Computed values

Crystal, Symmetry, System, Method, Result
BaPdGa, P63/mmc, "neutral O interstitial, 24-atom cell, from the pure elements", r²SCAN, formation energy E_f -4.02 eV
Hf₂Ag₇Au, Amm2, -, PET-MAD-S 1.6 (machine-learned potential), atomic volume 18.0 Å^3/atom
Nb4CrSi3, I4/mcm, "(101) surface, 10.9 Å film", SOGGA, electronic density of states near the Fermi level (within about 0.2 eV) 0.692 states/eV per atom
Ti₄FeRh, P4/mmm, "(110) face, 8.5-Å-thick slab", r2SCAN+rVV10, electronic density of states near the Fermi level (within about 0.2 eV) 0.982 states/eV per atom
Zr₅Ge₃O, P6₃/mcm, "neutral O-site vacancy, calculated in a cell of 36 atoms", PBEsol, electronic density of states near the Fermi level (within about 0.4 eV) 0.452 states/eV per atom
RuO2, Pa-3, "P substituting for O, 1 in 32", r²SCAN, substitutional energy 2.73 eV
Y₂PdGe, Amm2, -, MACE-MPA-0 (machine-learned potential), bulk modulus 76 GPa
Zr₃Se₄Te₂, -, sheet, TASK, E_vac − E_CBM 4.68 eV
disilicon carbide, I4̄m2, "As at the Si position (next to 4 C), 1 out of 20", HSE06, substitutional energy 3.05 eV
MnW₃B₈, Pm, -, PBEsol, E_f -0.36 eV atom⁻¹
Sr₂Ir₃CuGe₄, C222, "Si at the Ge position (site 1 of 3), 1 out of 12", PBEsol, substitutional energy -0.47 eV
SrPd₂Al, Pmmn, "(010) face, 10.3-Å-thick slab", HSE06, theoretical bandgap 0.00 eV